Q: What does HSE06@PBE give for monoclinic Pt1 S3 Se3 Sn2 (Cm)?
A: The calculated band gap is 1.61 eV.

Q: What does r2SCAN+D3(BJ) give for B2 MgAu (Pm-3m) (at 5 GPa)?
A: The density of states within about 0.2 eV of the Fermi level is 0.257 states/eV per atom and the mean Fermi velocity is 14.19 10⁵ m/s.

Q: What does GGA-PBEsol give for beta-K2SO4-type Ba2SiO4 ((010) in-plane biaxial strain of +1.5%) (remark: doubtful)?
A: The hole mass (harmonic mean over directions) is 2.867 m_e.

Q: What does GGA-PBEsol give for trigonal Al5 As2 Ga1 N4 (P31m)?
A: The density is 4.057 g/cm³, the mean distance to the nearest neighbour is 1.989 Å, the lattice constant a is 5.926 Å, the lattice constant c is 5.525 Å and the mean distance from the Al site to its first shell of neighbours is 2.021 Å.

Q: What does GGA-PBE give for rhombohedral Al1 N5 Sc2 Y2 (R3m)?
A: The calculated band gap is 0.18 eV.

Q: What does DFT-LDA give for cubic perovskite RbMnF3 (Pm-3m)?
A: The largest spin moment on one atom is 4.310 μB.

Task: estimate the GGA-PBE result for monoclinic Ir1 Si8 Ti4 W3 (Pm) (at p = 8 GPa).
Answer: density of states within about 0.4 eV of the Fermi level 0.599 states/eV per atom

Q: What does LAK give for tetragonal ordered Sc0.5In0.5N (P4/mmm) (under uniaxial strain of -1% in the [110] direction)?
A: The calculated smallest direct gap is 1.585 eV.